- Cd2Al (P-62m): DFT-PBEsol (remark: doubtful) density of states within about 0.2 eV of the Fermi level 0.360 states/eV per atom
- Sc4PAsBiSb (P2/m, no. 10): DFT-PBEsol lowest optical phonon at the zone centre (negative if imaginary) 75.23 cm⁻¹
- Zr2Fe2Al (Immm, no. 71), uniaxial strain ∥ [100]: +1.5%: DFT-PBEsol theoretical band gap 0.00 eV
- LaAgZn2 (F-43m, no. 216): DFT-PBEsol density of states within about 0.2 eV of the Fermi level 0.427 states/eV per atom, mean Fermi velocity 4.918 10⁵ m/s, elastic constant C11 95.63 GPa, elastic constant C12 60.70 GPa, elastic constant C44 -0.69 GPa, Drude plasma energy (mean over directions) 3.679 eV